Computed values

Calculations on random substitution of titanium by silicon in TiSi2 (Fddd) (Ti-site fraction 19%, overall site fraction 6.2/100, no phonons, direction-averaged) with LDA + Kubo-Greenwood on PBEsol geometries (remark: not checked against measurements; many defects may have changed form on relaxing) yield a residual resistivity of 103 μΩ cm and a residual resistivity per defect concentration of 17 μΩ cm per % of sites.
Calculations on chemical (antisite) disorder in Al3Lu (Pm-3m) (direction-averaged, atomic motion neglected, long-range order 0.74, ordered limit 1, random limit 0) with LDA + Kubo-Greenwood on PBEsol geometries (remark: not checked against measurements) yield a residual resistivity of 82.6 μΩ cm.
With LDA + Kubo-Greenwood on PBEsol geometries, we obtain for O atoms randomly occupying interstitial sites in Ni2Si (Pnma) (concentration of 3.1 per 100 host sites, no thermal vibrations, isotropic average) (remark: not checked against measurements) a residual resistivity of 73.2 μΩ cm and a residual resistivity per defect concentration of 23 μΩ cm per % of sites.
Calculations on N atoms randomly occupying interstitial sites in Mo (Im-3m) (concentration of 6.0 per 100 host sites, no thermal vibrations, isotropic average) with PBEsol + Kubo-Greenwood (remark: not checked against measurements) yield a residual resistivity of 34.6 μΩ cm and a residual resistivity per defect concentration of 5.8 μΩ cm per % of sites.
Calculations on chemical (antisite) disorder in RhAl (Pm-3m) (direction-averaged, atomic motion neglected, long-range order 0.51, ordered limit 1, random limit 0) with r2SCAN + Kubo-Greenwood on PBEsol geometries (remark: not checked against measurements; the lattice partly rebuilt itself on relaxing; a cell changed shape, which a film might not allow; not fully relaxed) yield a residual resistivity of 169 μΩ cm.
Calculations on vacancies created by randomly removing N atoms in HfN (Fm-3m) (N-site fraction 12%, overall site fraction 5.8/100, no phonons, direction-averaged) with PBEsol + Kubo-Greenwood (remark: not checked against measurements) yield a residual resistivity of 67.6 μΩ cm and a residual resistivity per defect concentration of 12 μΩ cm per % of sites.
With LDA + Kubo-Greenwood on PBEsol geometries, we obtain for vacancies created by randomly removing Al atoms in Al3Ti (I4/mmm) (tetragonal D022, Al-site defect fraction 16%, equivalent to 12.0 in every 100 lattice sites, static atoms, orientationally averaged) (remark: not checked against measurements; the lattice partly rebuilt itself on relaxing; a cell changed shape, which a film might not allow; not fully relaxed) a residual resistivity of 148 μΩ cm and a residual resistivity per defect concentration of 12 μΩ cm per % of sites.
With PBEsol + Kubo-Greenwood, we obtain for vacancies created by randomly removing Zr atoms in ZrN (Fm-3m) (Zr-site fraction 12%, overall site fraction 5.8/100, no phonons, direction-averaged) (remark: not checked against measurements) a residual resistivity of 63.6 μΩ cm and a residual resistivity per defect concentration of 11 μΩ cm per % of sites.